At the r2SCAN level, orthorhombic cesium rubidium bromide (Cs3RbBr4) (Cmmm) (+3% uniaxial deformation along [001], cell otherwise fixed) (remark: without LO-TO splitting) shows a highest-frequency Γ mode without LO–TO splitting of 85 cm⁻¹.

According to r2SCAN, hexagonal Sc-Pd-Al compound ScPd2Al3 (P6/mmm) (remark: without LO-TO splitting) has a highest-frequency Γ mode without LO–TO splitting of 506 cm⁻¹.

At the SevenNet-l3i5 (machine-learned potential) level, monoclinic zirconium titanium silicide (ZrTiSi2) (P21/m) (remark: without LO-TO splitting) shows a highest-frequency Γ mode without LO–TO splitting of 411 cm⁻¹.

At the r2SCAN level, rhombohedral Cd6S5Se (R3m) (remark: without LO-TO splitting) shows a highest-frequency Γ mode without LO–TO splitting of 294 cm⁻¹.